Calculated properties

- GaAs, Ga-site Co, charge -1, spin 3/2, about Td symmetry, nucleus: Co with 4 As at 2.42 Å, part of the defect and with the most spin: r2SCAN on HSE06 geometries spin-up minus spin-down electron count in the atom's Voronoi cell 2.376 electrons
- anatase TiO2, Ti-site Co, N↑ − N↓ equivalent to 3 μB at q = 0 and 4 μB at q = -1, higher-lying local minimum at q = 0: r²SCAN (remark: the same atoms are lower as another defect; a lower electronic state was found; such values missed their lab check) E(q = 0, R_eq of q = -1) − E(q = 0, R_eq of q = 0) 0.90 eV, Huang–Rhys factor for lattice relaxation after the charge-state change -1 → 0, evaluated in charge state 0 18, effective phonon energy ħΩ in charge state 0, along the 0/-1 configuration coordinate 41 meV, E(q = -1, R_eq of q = 0) − E(q = -1, R_eq of q = -1) 0.99 eV, Huang–Rhys factor for lattice relaxation after the charge-state change 0 → -1, evaluated in charge state -1 28, effective phonon energy ħΩ in charge state -1, along the 0/-1 configuration coordinate 29 meV
- gaseous GeMeF2, name: difluoro(methyl)germanium: G0W0@ωB97X-D3(BJ)//ωB97X-D3(BJ) (remark: not checked against measurements) binding energy of the occupied level numbered 7 from the HOMO, degenerate sets counted once 15.2 eV, binding energy of the occupied level numbered 8 from the HOMO, degenerate sets counted once 15.2 eV, binding energy of the occupied level numbered 9 from the HOMO, degenerate sets counted once 15.4 eV, binding energy of the occupied level numbered 10 from the HOMO, degenerate sets counted once 15.4 eV, binding energy of the occupied level numbered 11 from the HOMO, degenerate sets counted once 15.5 eV, binding energy of the occupied level numbered 12 from the HOMO, degenerate sets counted once 15.8 eV
- baddeleyite-type HfO2, O-site C adjacent to Hf-site Ba, charge +1, spin 1/2, on the O site with 3 Hf at a mean 2.08 Å, about C1 symmetry, nucleus: O with 1 C at 1.40 Å and 3 Hf at 2.23 to 2.40 Å, 1.4 Å from the atom with the most spin: r2SCAN on HSE06 geometries (remark: this charge is never the stable one; in a test radical the isotropic part was over 25% off the all-electron value) ¹⁷O A_iso -27.9 MHz, anisotropic ¹⁷O hyperfine coupling constant b (A∥ = a + 2b) -16.9 MHz
- In-Ga-O in the amorphous phase (In:Ga at. ratio 3:1), O atom (neighbours Ga at 2.02 Å (which has 5 O), In at 2.19 Å (5 O), In at 2.30 Å (6 O), In at 2.37 Å (6 O)), melt-quench model no. 6, without defects, 1 eV smearing, energy calibration from the experimental ZnO peak position: r2SCAN with half a core hole (remark: such values missed their lab check; a learned potential made the glass) E_onset (O K-edge, σ = 0.25 Mb) 531.36 eV, center of gravity of the O K-edge absorption from 528 to 548 eV 538.40 eV, energy of the 1st of 4 peaks in the oxygen K-edge X-ray absorption spectrum 533.2 eV, O K-edge absorption peak energy (2nd of 4 peaks) 536.5 eV, O K-edge photoabsorption peak location (no. 3 of 4) 541.7 eV, O K-edge XAS peak position (4th of 4 peaks) 545.2 eV
- additional W atom in phosphosilicate glass (PSG) containing one P atom for every eight Si atoms, total cell charge 0, mean over cells of the lowest-energy site: HSE06 on r2SCAN geometries (remark: not checked against measurements; the glass is a bond-switching model) solution energy relative to a free W atom -4.38 eV
- bare AlN(10-10), etch step *AlCl + Cl2(g) → *AlCl-Cl + Cl (on 1 Al), where Cl is shared with Al (Cl2 splitting its Cl-Cl bond; once the site has reacted with 1 Cl2), 0.93 nm² cell: RPBE//r2SCAN+rVV10 (remark: not checked against measurements; the product is barely a minimum) ΔE_rxn from isolated reactants to product -2.03 eV
- m-ZrO2, Zr-site Ta adjacent to Zr-site Sr, charge -2, spin 1/2, about C1 symmetry, nucleus: Zr with 7 O at 1.99 to 2.32 Å, 3.92 Å from the atom with the most spin: DD-PBE0 on HSE06 geometries (remark: hardly checked against measurements for such a metal; the isotropic part is numerically unsure by about 3 MHz; the isotropic part lacks core polarization) isotropic component of the ⁹¹Zr hyperfine tensor 6.84 MHz
- TiSi (space group Pnma), Pd diffusion via vacancies, substituting for Ti, with an Ti vacancy partner, cell setting b < c < a: r²SCAN (remark: this method missed its lab check) activation energy of diffusion at a fixed vacancy concentration 2.81 eV
- NH2O⁻ attack in aqueous solution that breaks the Si–Si bond of SiF2-Si on a (100)-type edge of a ten-atom silicon cage passivated with hydrogen, 3 additional explicit H₂O, etchant at 1 mol L⁻¹, associative reaction path: ωB97M-V/C-PCM//B3LYP-D4 (remark: this method missed its lab check) Gibbs free energy of the product complex relative to the separated reactants at 25 °C -152.5 kJ mol⁻¹
- amorphous Al2O3 on amorphous InGa3Zn2O8, Zn atom (bonded to 5 O at 1.99 to 2.19 Å; 1.2 Å from the defect's centre; 0.9 Å into the amorphous InGa3Zn2O8 from the interface) at a Ga vacancy with added H (charge 0; 1.5 Å into the amorphous InGa3Zn2O8 from the interface) in a stack: HSE06 ΔSCF (remark: atoms' shifts narrowly missed their lab check; one small model of the interface; includes a wider rearrangement of the stack; atoms move off their sites) Zn 2p CLS vs. the same atom with the defect absent -0.24 eV
- bixbyite In2O3 (space group Ia-3), Re on In's site, on the In site with 6 O neighbours at a mean 2.19 Å, net spin 1 μB at charge +3 and 2 μB at charge +2: HSE06 + one-dimensional multiphonon theory (remark: such values missed their lab check badly, and real capture can be far faster) direct multiphonon electron capture cross-section at 300 K, charge state +3 3.4e-14 cm², direct multiphonon electron capture cross-section at 150 K, charge state +3 7.9e-14 cm², direct multiphonon electron capture cross-section at 450 K, charge state +3 2e-14 cm², electron capture coefficient C_n at 300 K by direct multiphonon capture, initial charge state +3 8.6e-07 cm³/s, E_a of the electron capture cross section around 300 K, defect initially in charge state +3 -0.03 eV
- InGaZnO4 in the amorphous phase, O atom (bonded to 1 In, 1 Ga and 2 Zn; to 1 In, 1 Ga and 1 Zn without the defect; 2.89 Å from the defect) at an O vacancy with one H 2.1 Å away (charge -1; as H on metal; the missing O was bonded to 1 Ga and 2 Zn; the metals nearest to the vacant site are Zn at 1.4 Å, Ga at 1.6 Å, Zn at 2.8 Å, Zn at 3.4 Å and Zn at 3.6 Å): r²SCAN (remark: not checked against measurements; a learned potential made the glass; metals trap two of the electrons, and in HSE06 such forms are almost never as stable as charge +1; without the cell's charged background, about 0.2 eV higher per unit of positive charge; with the core hole its sign may differ) O 1s XPS binding energy shift (initial-state approximation) referenced to the mean of all O sites in the defect-free film -0.49 eV, initial-state O 1s core-level binding energy shift relative to the same atom in the defect-free structure 0.30 eV
- Mg-Zr co-doped h-BN-like AlN (8.33% Mg, 8.33% Zr of cation sites), constrained to be planar, Al40Mg4Zr4N48 SQS supercell, one configuration, coherent with wurtzite (0001) at -2% biaxial strain: r2SCAN+rVV10 (remark: not checked against measurements) ΔE relative to the wurtzite film 473.3 meV per formula unit
- InSb:N (F-43m, N_N = 2.3×10²⁰ cm⁻³, 1.56% of Sb sites), periodic impurity array (q = 0), undoped r2SCAN+rVV10 latt. params., w/o SOC: r²SCAN (remark: not checked against measurements; the doped cell's gap is inverted; the doped cell is a semimetal) E(lowest split CBM level, doped) − E_CBM(undoped) -0.395 eV, spectral weight of the lowest level of the split conduction band edge 58 %, doping-induced shift of the second-lowest level of the split conduction band edge 0.374 eV, fraction of conduction-band-edge spectral weight in the second lowest of the split levels 37 %
- H2(ads) on PhEt/Mo(321) (PhEt coverage 1.8 nm⁻²), 1.67 nm² cell, PhEt: ethylbenzene: rev-vdW-DF2 (remark: this method missed its lab check on clean surfaces; it may split as it lands) surface binding energy of the adsorbate, E_b (negative if bound) -0.32 eV
- amorphous In-Ga-Zn-O (In:Ga:Zn = 5:1:6), Ga atom (bonded to 5 O; to 4 O without the defect; 3.47 Å from the defect) at an O vacancy holding two H (charge 0; as two H on metals; the missing O was bonded to 4 Zn; nearest metals Zn at 1.9 Å, Zn at 1.9 Å, Zn at 1.9 Å, Zn at 2.2 Å and Ga at 3.5 Å): LAK on r2SCAN geometries (remark: such values missed their lab check; a learned potential made the glass) C_Q(⁷¹Ga) -13.0 MHz
- Pt(MeCp)Me3 adsorbed on 4H-SiC(0001), with one H on each top Si atom, intact molecule, surface coverage 1.02 nm^-2: r2SCAN+rVV10 (remark: not checked against measurements) adsorption energy, negative when adsorption is favourable -0.45 eV
- β-Si3N4(10-10) (4.5 NH2/nm², 4.5 NH/nm²) after Cl substitution of 3.0 NH2/nm², cell area 1.32 nm²: r2SCAN+rVV10 Bader charge state (average net charge) of newly added Cl attached to 1 Si -0.80 e, average Cl–Si distance for added Cl with 1 bonded Si neighbours 2.070 Å
- theta-Al2O3, Al vacancy adjacent to Al-site Ga, charge -2, spin 1/2, on the Al site with 4 O at a mean 1.77 Å and the Al site with 4 O at a mean 1.77 Å, about C1 symmetry, nucleus: Al with 6 O at 1.81 to 2.09 Å, part of the defect, 6.33 Å from the atom with the most spin: PBEsol on HSE06 geometries (remark: the isotropic part lacks core polarization) isotropic component of the aluminum-27 hyperfine interaction -1.25 MHz, b(²⁷Al) = (A_∥ − A_iso)/2 0.07 MHz
- CdTe (space group F-43m), under (001)[110] shear, all other stress components relaxed: RPBE (remark: not checked against measurements) engineering shear strain at peak shear stress 26.7 %
- MgO, Mg-site B adjacent to Mg-site B, q = -1, C2v: PBEsol at r2SCAN's lattice 2nd-shortest B-O bond distance at the defect site 1.449 Å, minimum B-O bond distance at the defect site 1.448 Å
- clean Pt(111), Cl atom (in Cl4W; bonded to W, and to Pt of the surface) of the adsorbed product of the step WCl5 → WCl4* + Cl*, θ = 0.94 nm⁻²: r2SCAN on r2SCAN+rVV10 geometries (remark: the program warned about the relaxation's electronic state; the product may have lower forms) ground-state QTAIM charge of Cl -0.41 e, final-state Bader charge of Cl, including the core-hole charge 0.02 e, Bader electrons gained by the adsorbate upon core-hole creation (overestimates the charge transfer) 0.73
- h-BN (space group P63/mmc), B-on-N antisite defect, at the measured lattice, charge -1, spin 1/2, about C3v symmetry, nucleus: B with 3 B at 1.57 Å, part of the defect and with the most spin: PBEsol on HSE06 geometries a_iso(¹¹B) 29.6 MHz, b(¹¹B) (A∥ = a + 2b) 22.0 MHz, ¹¹B nuclear quadrupole coupling eQV_zz/h 4.62 MHz, spin-up minus spin-down electron count in the atom's Voronoi cell 0.394 electrons